{"compound": "CH3C(O)2CHC(C)O(a) → CH3C(O)2CHCO(a) + C(a) on the rhodium (100) surface", "method": "r²SCAN+rVV10//rev-vdW-DF2", "remark": "not checked against measurements", "reaction energy E_rxn, non-interacting separate adsorbates [eV]": -1.29}